First-principles data

stannite-type CuMn2InSe4 in I-42m (-1.5% biaxial strain in the (001) plane) was studied in HSE06, where its calculated band gap equals 1.91 eV.
germanium-I (at 3 GPa) was studied in MS1, where its calculated band gap equals 0.59 eV.
Within HSE06, B2 PdAl (shear strain of +3.38% between the [110] and [001] directions) is found to have a calculated band gap of 0.00 eV.
MgZnO2 in R3m (at 4 GPa) was studied in LDA (VWN), where its calculated band gap equals 1.74 eV. Experimentally, Mg0.5Zn0.5O (alloy) has a band gap of 4.5 eV (film, metastable solid solution).
Within r²SCAN, TaPd6Al intermetallic in #123 is found to have a calculated band gap of 0.00 eV.
YMgAl intermetallic in #189 was studied in HSE03+SOC, where its calculated band gap equals 0.00 eV.
CdHgTe2 in Pmn21 (at 1 GPa) was studied in PBEsol, where its calculated band gap equals 0.00 eV.
Within r²SCAN, CsRbTl2Hg2S4 in #3 ((001) plane strained biaxially by +1%) is found to have a calculated band gap of 1.88 eV.
Within PBE0, rubidium gallium hydride (RbGaH4) in #216 is found to have a calculated band gap of 6.64 eV.
Rb6ICl5 in P-62m was studied in PBEsol, where its calculated band gap equals 4.28 eV.
Within HSE06, magnesium lutetium oxide (MgLu3O) in #166 (in the MgGd3O lattice) is found to have a calculated band gap of 0.00 eV.
Within r²SCAN, LaAu2AgAl2 intermetallic in #164 (in the SrAu2AgAl2 lattice) is found to have a calculated band gap of 0.00 eV.
Within HSE06, LaTeO3F in #2 (-0.5% [100] uniaxial strain) is found to have a calculated band gap of 5.09 eV.
Within HSEsol, rock-salt tantalum(IV) carbide in #225 (+1.5% [110] uniaxial strain) is found to have a calculated band gap of 0.00 eV.
Be3ZnSeTe3 in #6 ((100) plane strained biaxially by +2%) was studied in MVS, where its calculated band gap equals 2.46 eV.
Within PBEsol, ordered ZnS0.5Se0.5 in #156 (+1.5% [0001] uniaxial strain) is found to have a calculated band gap of 1.38 eV.
bismuth gallium oxide (BiGaO3) in #8 ((001) plane strained biaxially by +1%) was studied in HSE06, where its calculated band gap equals 3.54 eV.
Within LDA+U, lutetium potassium oxide (LuKO2) in #166 is found to have a calculated band gap of 0.64 eV.
Within HSE06, In3Al2P2As3 in #160 ((0001) plane strained biaxially by +0.5%) is found to have a calculated band gap of 1.22 eV.
Ti3AuZn2 intermetallic in #99 was studied in vdW-DF3-opt1, where its calculated band gap equals 0.00 eV.
SiC in Imm2 (at 10 GPa) was studied in evGW0@r²SCAN, where its calculated band gap equals 1.26 eV. In the lab, SiC (2H, P63mc) at ambient pressure shows a band gap of 3.3 eV (298 K, indirect, approximate).
Ga4PAsSb2 in #25 (+1.5% [010] uniaxial strain) was studied in vdW-DF3-opt2, where its calculated band gap equals 0.00 eV.
Within r²SCAN, InGa2Sb2P in #36 (remark: doubtful: the gap is so narrow that the bands may be crossed or inverted) is found to have a calculated band gap of 0.08 eV.
Within HSE06, tungsten vanadium nitride (WV3N4) in #156 is found to have a calculated band gap of 0.00 eV.
SrRhZn intermetallic in #187 was studied in r²SCAN, where its calculated band gap equals 0.00 eV.
ordered Ga0.625In0.375As in #156 was studied in r²SCAN, where its calculated band gap equals 0.23 eV.
Rh2InSn intermetallic in #123 was studied in LDA, where its calculated band gap equals 0.00 eV.
BaCN2 in R-3m (+1% biaxial strain in the (0001) plane, other dimensions held) was studied in evGW0@r²SCAN, where its calculated band gap equals 4.57 eV.
Within HSE06, zinc gallium bismuth oxide (Zn2GaBiO6) in #146 is found to have a calculated band gap of 2.02 eV.
Within DD-r²SCANH, Al4CN2O in I-42m (at 9 GPa) is found to have a calculated band gap of 3.76 eV.
Within HSE06, Ir2SnPb3 intermetallic in #224 is found to have a calculated band gap of 0.00 eV.
Nd2PtPdP2 in P-6m2 (on the lattice of La2PtPdP2) was studied in HSE12s, where its calculated band gap equals 0.00 eV.